Computed values

## Ag2ZnPbS2Te2 (Fmm2)
vdW-DF-cx results
remark: doubtful: it includes the strain energy of another functional's geometry
ΔEf: -0.18 eV atom⁻¹

## Ba2MgSeO6 (Fm-3m)
r2SCAN+D4 results
CBM effective mass: 0.34 m₀

## InZn2Rh (#119)
SCAN results
atomic volume: 15.1 Å3/atom

## CsRbLi2HfSe4 (P2)
vdW-DF2 results
atomic volume: 32.8 Å3/atom